the study of adsorption in HSE06+D4 (starting from r2SCAN's structures) predicts that Ag₂TaNbO₆(110) (C2/m, monoclinic) (slab: large) has a CO adsorption energy (HSE06+D4) of -0.43 eV.

DFT (r2SCAN) gives SrV₂O₅(111) (Pmmn, orthorhombic) a specific surface energy of 0.84 J/m2.

PET-MAD, on structures that it relaxed and DFT didn't predicts that the (10-10) surface of C14 MgCo2 (P63/mmc) (remark: on (10−10), with the saddle 0.39 eV below the gas) has an Ea(N₂(g) dissociative adsorption, MLIP//MLIP) of 0.00 eV.

DFT (r2SCAN) gives Ti₃GeSi₂ (Pnma, orthorhombic) a heat of formation of -0.73 eV/atom.

DFT (r2SCAN) gives SrCu₂SnSe₄ (Ama2, orthorhombic) a heat of formation of -0.84 eV/atom.

r2SCAN+rVV10 predicts that CsK₃Sn₂Cl₈ (P1, triclinic) has a density ρ of 3.04 g/cm^3 and an energy of cohesion of 3.35 eV/atom.

r2SCAN+rVV10 predicts that NaGdAu₁₄Se₁₆ (C2/m, monoclinic) has a density ρ of 9.17 g/cm^3, an E_compound − E_competing phases of 45 meV/atom and an energy of cohesion of 3.43 eV/atom.

HSEsol gives KBaPtBi (Ama2, orthorhombic) a calculated smallest valence-to-conduction band separation at the same k-point of 0.88 eV, a calculated fundamental gap including spin–orbit effects of 0.64 eV, a density ρ of 7.24 g/cm^3 and an E_compound − E_competing phases of 119 meV/atom.

r2SCAN+U gives WSi₂O₆ (C2/c, monoclinic) (remark: the magnetic order is undecided) a maximum magnetic moment on an individual atom of 0.91 μ_B, a magnetization of 0.21 T and a magnetic energy difference ΔE = E_other − EFM (lowest-energy other order) of 0.0 meV per magnetic atom.

DFT (r2SCAN) gives MnCoSi₂(210) (P2₁, monoclinic) a specific surface energy of 1.92 J/m2.

r2SCAN+rVV10 gives InAlOTe2 (Cm) an atomic volume of 29.5 Å^3/atom.

DFT (r2SCAN) predicts that B11 TiCu has a modulus of rigidity of 67 GPa and a Young's modulus E of 174 GPa. When TiCu (amorphous) is measured, the Young's modulus is 98.6 GPa.